{"formula": "LaRuSi2", "sg": "P21/m", "case": "Ba substituting for La, 1 in 8", "xc": "DFT-r2SCAN", "DOS near EF (about ±0.4 eV) [states/eV per atom]": 0.401}
{"formula": "MgZr2Ir3", "sg": "P4/mmm, No. 123", "case": "ruthenium-for-iridium substitution (next to 6 Ir, 4 Mg and 4 Zr), 1/12 substitution", "xc": "HSEsol", "DOS near EF (about ±0.4 eV) [states/eV per atom]": 0.334}
{"formula": "VPtGa", "sg": "Cmcm, No. 63", "case": "molybdenum-for-vanadium substitution, 1/8 substitution", "xc": "DFT-PBEsol", "DOS near EF (about ±0.4 eV) [states/eV per atom]": 0.882, "spin polarization near the Fermi level [%]": 5.53, "total spin magnetic moment of the cell [μB]": 0.576, "highest spin moment of any atom [μB]": 1.445}
{"formula": "In2PAs", "sg": "P4/mmm", "xc": "DFT-PBEsol", "DOS near EF (about ±0.4 eV) [states/eV per atom]": 0.536}
{"formula": "Ba5InSi2", "sg": "Fmmm, No. 69", "xc": "DFT-r2SCAN", "DOS near EF (about ±0.4 eV) [states/eV per atom]": 0.813}
{"formula": "Hf6NiPd5Ga6", "sg": "P3, No. 143", "case": "widely separated impurity pair", "xc": "TM", "DOS near EF (about ±0.4 eV) [states/eV per atom]": 0.430}
{"formula": "LaRh2P2", "sg": "Fmmm, No. 69", "xc": "DFT-r2SCAN", "DOS near EF (about ±0.4 eV) [states/eV per atom]": 0.383}
{"formula": "GdCo2Si2", "sg": "I4/mmm, No. 139", "case": "neutral silicon vacancy, simulation box of 40 atoms", "xc": "DFT-PBEsol", "DOS near EF (about ±0.4 eV) [states/eV per atom]": 0.652, "spin polarization near the Fermi level [%]": 1.97, "total spin magnetic moment of the cell [μB]": 0.183, "highest spin moment of any atom [μB]": 7.009}
{"formula": "NbTi2TeSe5", "sg": "Cm, No. 8", "xc": "r²SCAN+rVV10", "DOS near EF (about ±0.4 eV) [states/eV per atom]": 0.474, "ΔE_mix vs. C2/m NbTi2Te6 and C2/m NbTi2Se6 [meV per atom]": 3.992}
{"formula": "Ca3Au4Sn", "sg": "R-3m", "case": "In substituting for Au (14-fold site), 1 in 16", "xc": "DFT-r2SCAN", "DOS near EF (about ±0.4 eV) [states/eV per atom]": 0.375}
{"formula": "Li2ScMnS4", "sg": "P2/m, No. 10", "case": "neutral sulfur vacancy (next to 3 Li, 2 Mn and 1 Sc), simulation box of 32 atoms", "xc": "r²SCAN+rVV10", "DOS near EF (about ±0.4 eV) [states/eV per atom]": 0.119, "spin polarization near the Fermi level [%]": 99.96, "total spin magnetic moment of the cell [μB]": 18, "highest spin moment of any atom [μB]": 4.397}
{"formula": "CuAu2Te4", "sg": "C2/m, No. 12", "case": "selenium-for-tellurium substitution (7-fold site), 1/16 substitution", "xc": "HISS", "DOS near EF (about ±0.4 eV) [states/eV per atom]": 0.387}
{"formula": "CuGa5", "sg": "I4/mcm, No. 140", "xc": "WC", "remark": "doubtful", "DOS near EF (about ±0.4 eV) [states/eV per atom]": 0.334}
{"formula": "Sc2PdCu", "sg": "Fm-3m, No. 225", "case": "neutral scandium vacancy, simulation box of 32 atoms", "xc": "DFT-HSE06", "DOS near EF (about ±0.4 eV) [states/eV per atom]": 0.550}
{"formula": "MgNi6Ga8", "sg": "R-3", "case": "neutral Ni-on-Ga antisite (11-fold site), 30-atom cell", "xc": "DFT-HSE06", "DOS near EF (about ±0.4 eV) [states/eV per atom]": 0.307}
{"formula": "Cu21Si2Ge", "sg": "Immm, No. 71", "xc": "DFT-PBEsol", "DOS near EF (about ±0.4 eV) [states/eV per atom]": 0.290, "G_VRH [GPa]": 55.66, "modulus of elasticity (Hill average) [GPa]": 150.3, "frequency of the highest optical mode at Γ in the computed cell [1/cm]": 286.1, "ΔE_mix vs. Fm-3m Cu7Si and Fm-3m Cu7Ge [meV per atom]": -0.610, "VRH Poisson's ratio": 0.350}
{"formula": "niobium(IV) selenide", "sg": "P6_3/mmc, No. 194", "case": "palladium-for-niobium substitution (site 2 of 2), 1/16 substitution", "xc": "OFR2", "remark": "doubtful: the cells may differ in a second way, such as a distortion that only some of them made, so their differences needn't come from the stated change", "DOS near EF (about ±0.4 eV) [states/eV per atom]": 0.515}
{"formula": "Ca3Mg3In2", "sg": "P-62m, No. 189", "case": "neutral magnesium on the indium site, simulation box of 24 atoms", "xc": "MS0", "DOS near EF (about ±0.4 eV) [states/eV per atom]": 0.596}
{"formula": "Ca2Ni3GaGe4", "sg": "P-4m2, No. 115", "case": "neutral nickel vacancy (4-fold site), simulation box of 30 atoms", "xc": "DFT-PBEsol", "DOS near EF (about ±0.4 eV) [states/eV per atom]": 0.431}
{"formula": "Ta5As2P3", "sg": "P-6m2, No. 187", "case": "neutral tantalum vacancy (site 3 of 3), simulation box of 30 atoms", "xc": "BEEF-vdW", "DOS near EF (about ±0.4 eV) [states/eV per atom]": 0.489}
{"formula": "A15 niobium-three-tin", "xc": "N12", "DOS near EF (about ±0.4 eV) [states/eV per atom]": 1.176}
{"formula": "BaPbRhGe2", "sg": "Fmm2, No. 42", "xc": "BEEF-vdW", "DOS near EF (about ±0.4 eV) [states/eV per atom]": 0.474}
{"formula": "IrNi3Si2", "sg": "Pmc2_1, No. 26", "xc": "DFT-HSE06", "DOS near EF (about ±0.4 eV) [states/eV per atom]": 0.185}
{"formula": "C49-titanium disilicide", "xc": "DFT-HSE06", "DOS near EF (about ±0.4 eV) [states/eV per atom]": 0.216}
{"formula": "LaY3Ni8", "sg": "Cm, No. 8", "case": "neutral nickel vacancy (site 3 of 4), simulation box of 36 atoms", "xc": "DFT (LDA)", "DOS near EF (about ±0.4 eV) [states/eV per atom]": 0.687}
{"formula": "TiTa2Nb5", "sg": "I4/mmm, No. 139", "case": "neutral titanium on the niobium site (next to 8 Nb), simulation box of 32 atoms", "xc": "DFT-HSE06", "DOS near EF (about ±0.4 eV) [states/eV per atom]": 1.277}
{"formula": "Ta2Mo2S5Se3", "sg": "P3m1, No. 156", "xc": "MS1", "DOS near EF (about ±0.4 eV) [states/eV per atom]": 0.355}
{"formula": "CaLaSe2", "sg": "I41/amd", "case": "P substituting for Se, 1 in 16", "xc": "optPBE-vdW", "DOS near EF (about ±0.4 eV) [states/eV per atom]": 0.424}
{"formula": "RuPtAgAl", "sg": "F-43m, No. 216", "case": "neutral ruthenium on the platinum site, simulation box of 32 atoms", "xc": "DFT-r2SCAN", "DOS near EF (about ±0.4 eV) [states/eV per atom]": 0.881}
{"formula": "RhAl5", "sg": "I4/mcm", "case": "neutral Al vacancy (2-fold site), 48-atom cell", "xc": "SCAN+rVV10", "DOS near EF (about ±0.4 eV) [states/eV per atom]": 0.349}
{"formula": "SrRhO4", "sg": "C2/c, No. 15", "xc": "DFT (LDA)", "DOS near EF (about ±0.4 eV) [states/eV per atom]": 0.759, "spin polarization near the Fermi level [%]": 11.63, "highest spin moment of any atom [μB]": 0.717}
{"formula": "WAl5", "sg": "P6_322, No. 182", "xc": "OFR2", "DOS near EF (about ±0.4 eV) [states/eV per atom]": 0.199}